DFT results

According to HSE06+D3(BJ), C16H10ZnN4O2 (P-1) has a calculated band gap of 3.46 eV. According to HSE06, Cd2S5TeZn4 (P3) ((0001) in-plane biaxial strain of -3%) has a calculated band gap of 2.61 eV.